Computed values

Compound	Functional	Minimum bond length from adsorbed-species aluminum to surface zirconium [Å]	Shortest Al(adsorbate)–Al(surface) bond length [Å]	Minimum bond length from adsorbed-species bromine to surface aluminum [Å]	Minimum bond length from adsorbed-species chlorine to surface aluminum [Å]	r(Al–Br) within the adsorbate [Å]	r(Al–Cl) within the adsorbate [Å]
AlBrCl on Al-terminated D0₂₃-ZrAl3(110)	rev-vdW-DF2	2.70	2.92	2.88	2.64	2.39	2.23